First-principles data

crystal	space group	functional	result
HgMnCl4	R-3m	r2SCAN+U+rVV10	electron DOS mass mde 0.45 m0; Nc at room temperature 7.5e+18 cm⁻³; gap to the next-higher conduction band in the same spin channel 1.74 eV; energy separation to the opposite-spin conduction band minimum 0.04 eV; hole eff. mass 3.1 m0; hole density-of-states effective mass 4.1 m0
RbIO3 (rubidium iodate)	Pmn21	DFT-r2SCAN	electron DOS mass mde 0.60 m0; Nc at room temperature 1.2e+19 cm⁻³; energy difference between the first and second conduction bands 0.36 eV; hole eff. mass 0.84 m0; hole density-of-states effective mass 0.81 m0; effective valence band density of states (300 K) 1.8e+19 cm⁻³
Sr2HfTcO6	Fm-3m	DFT-r2SCAN	electron DOS mass mde 1.7 m0; Nc at room temperature 5.6e+19 cm⁻³; gap to the next-higher conduction band in the same spin channel 0.72 eV; hole eff. mass 1.7 m0; hole density-of-states effective mass 3.2 m0; effective valence band density of states (300 K) 1.4e+20 cm⁻³
CaY2SnO6	R3	DFT-r2SCAN	electron DOS mass mde 0.50 m0; Nc at room temperature 8.8e+18 cm⁻³; energy difference between the first and second conduction bands 1.98 eV; hole eff. mass 5.2 m0; hole density-of-states effective mass 11 m0; effective valence band density of states (300 K) 8.6e+20 cm⁻³
C20H14N2O2	P21/c	r2SCAN+rVV10	electron DOS mass mde 5.8 m0; Nc at room temperature 3.5e+20 cm⁻³; energy difference between the first and second conduction bands 0.00 eV; hole eff. mass 3.3 m0; hole density-of-states effective mass 7.7 m0; effective valence band density of states (300 K) 5.3e+20 cm⁻³
NaBeN	Cmce	DFT-r2SCAN	electron DOS mass mde 0.38 m0; Nc at room temperature 5.9e+18 cm⁻³; energy difference between the first and second conduction bands 1.65 eV; hole eff. mass 2.2 m0; hole density-of-states effective mass 7.7 m0; effective valence band density of states (300 K) 5.4e+20 cm⁻³
PrAsO4 (praseodymium(III) arsenate)	I41/a	DFT-r2SCAN	electron DOS mass mde 1.4 m0; Nc at room temperature 4e+19 cm⁻³; energy difference between the first and second conduction bands 0.89 eV; hole eff. mass 5.6 m0; hole density-of-states effective mass 11 m0; effective valence band density of states (300 K) 8.6e+20 cm⁻³
CaTi5O11	Pnma	DFT-r2SCAN	electron DOS mass mde 5.8 m0; Nc at room temperature 3.5e+20 cm⁻³; energy difference between the first and second conduction bands 0.00 eV; hole eff. mass 6.5 m0; hole density-of-states effective mass 11 m0; effective valence band density of states (300 K) 8.9e+20 cm⁻³
Tl3YNp2Te6	C2/m	r2SCAN+rVV10	electron DOS mass mde 1.8 m0; Nc at room temperature 6e+19 cm⁻³; gap to the next-higher conduction band in the same spin channel 0.03 eV; energy separation to the opposite-spin conduction band minimum 0.35 eV; hole eff. mass 0.37 m0; hole density-of-states effective mass 0.25 m0
K2MoO3(SeO3)	P21/c	DFT-r2SCAN	electron DOS mass mde 15 m0; Nc at room temperature 1.4e+21 cm⁻³; energy difference between the first and second conduction bands 0.00 eV; hole eff. mass 8.0 m0; hole density-of-states effective mass 7.0 m0; effective valence band density of states (300 K) 4.6e+20 cm⁻³
AgCuZrTe3	C2/m	r2SCAN+rVV10	electron DOS mass mde 2.3 m0; Nc at room temperature 8.5e+19 cm⁻³; energy difference between the first and second conduction bands 0.21 eV; hole eff. mass 0.40 m0; hole density-of-states effective mass 0.63 m0; effective valence band density of states (300 K) 1.2e+19 cm⁻³
RaFe2(PO4)2	P-1	r2SCAN+U	electron DOS mass mde 15 m0; Nc at room temperature 1.4e+21 cm⁻³; gap to the next-higher conduction band in the same spin channel 0.05 eV; hole eff. mass 6.3 m0; hole density-of-states effective mass 9.0 m0; effective valence band density of states (300 K) 6.7e+20 cm⁻³
Cs2Ce2PaSe6	C2/m	r2SCAN+rVV10	electron DOS mass mde 16 m0; Nc at room temperature 1.6e+21 cm⁻³; gap to the next-higher conduction band in the same spin channel 0.00 eV; energy separation to the opposite-spin conduction band minimum 0.15 eV; hole density-of-states effective mass 14 m0; effective valence band density of states (300 K) 1.3e+21 cm⁻³
RbHg2InTe4	I222	r2SCAN+rVV10	electron DOS mass mde 0.28 m0; Nc at room temperature 3.8e+18 cm⁻³; energy difference between the first and second conduction bands 1.63 eV; hole eff. mass 1.8 m0; hole density-of-states effective mass 2.0 m0; effective valence band density of states (300 K) 7e+19 cm⁻³
CsAlP2SeS6	C2	r2SCAN+rVV10	electron DOS mass mde 4.3 m0; Nc at room temperature 2.2e+20 cm⁻³; energy difference between the first and second conduction bands 0.18 eV; hole eff. mass 2.6 m0; hole density-of-states effective mass 3.8 m0; effective valence band density of states (300 K) 1.9e+20 cm⁻³
Li6CuF8	I4/mmm	DFT-r2SCAN	electron DOS mass mde 6.5 m0; Nc at room temperature 4.1e+20 cm⁻³; energy separation to the opposite-spin conduction band minimum 4.51 eV; hole eff. mass 12 m0; hole density-of-states effective mass 6.7 m0; effective valence band density of states (300 K) 4.3e+20 cm⁻³
KCdMnCl5	C2/c	r2SCAN+U+rVV10	electron DOS mass mde 0.57 m0; Nc at room temperature 1.1e+19 cm⁻³; gap to the next-higher conduction band in the same spin channel 0.49 eV; hole eff. mass 4.2 m0; hole density-of-states effective mass 4.6 m0; effective valence band density of states (300 K) 2.5e+20 cm⁻³
LiTlPuCl5	C2/c	r2SCAN+rVV10	electron DOS mass mde 15 m0; Nc at room temperature 1.5e+21 cm⁻³; gap to the next-higher conduction band in the same spin channel 0.00 eV; energy separation to the opposite-spin conduction band minimum 1.61 eV; hole density-of-states effective mass 20 m0; effective valence band density of states (300 K) 2.2e+21 cm⁻³
beta-trizinc bis(orthophosphate)	P21/c	DFT-r2SCAN	electron DOS mass mde 0.43 m0; Nc at room temperature 7e+18 cm⁻³; energy difference between the first and second conduction bands 2.09 eV; hole eff. mass 6.6 m0; hole density-of-states effective mass 8.9 m0; effective valence band density of states (300 K) 6.6e+20 cm⁻³
CaLaBiTe	R3m	r2SCAN+rVV10	electron DOS mass mde 0.86 m0; Nc at room temperature 2e+19 cm⁻³; energy difference between the first and second conduction bands 1.49 eV; hole eff. mass 0.56 m0; hole density-of-states effective mass 0.82 m0; effective valence band density of states (300 K) 1.9e+19 cm⁻³
Sr2HfS4	Pbam	r2SCAN+rVV10	electron DOS mass mde 0.92 m0; Nc at room temperature 2.2e+19 cm⁻³; energy difference between the first and second conduction bands 0.03 eV; hole eff. mass 0.82 m0; hole density-of-states effective mass 0.82 m0; effective valence band density of states (300 K) 1.9e+19 cm⁻³
CaHfBr6	P-31m	r2SCAN+rVV10	electron DOS mass mde 5.0 m0; Nc at room temperature 2.8e+20 cm⁻³; energy difference between the first and second conduction bands 0.52 eV; hole eff. mass 2.5 m0; hole density-of-states effective mass 3.9 m0; effective valence band density of states (300 K) 1.9e+20 cm⁻³
KCuBr2	Cmcm	r2SCAN+rVV10	electron DOS mass mde 0.33 m0; Nc at room temperature 4.7e+18 cm⁻³; energy difference between the first and second conduction bands 1.75 eV; hole eff. mass 2.4 m0; hole density-of-states effective mass 3.2 m0; effective valence band density of states (300 K) 1.5e+20 cm⁻³
K2NaH2Cl	P4/mmm	DFT-r2SCAN	electron DOS mass mde 0.48 m0; Nc at room temperature 8.4e+18 cm⁻³; energy difference between the first and second conduction bands 2.06 eV; hole eff. mass 2.0 m0; hole density-of-states effective mass 3.1 m0; effective valence band density of states (300 K) 1.4e+20 cm⁻³